[r2SCAN linear response, Monte Carlo] Fe5O8 [P4332, cubic], transition: Curie: TC (linear response) = 1054 K